Simulation summary

Q: What does PBE give for the hexagonal Ti2NBr(11-20) surface (P-6m2, hexagonal) (4.6 Å thick layer)?
A: The density of states N(E) averaged over approximately EF ± 0.2 eV is 0.908 states/eV per atom.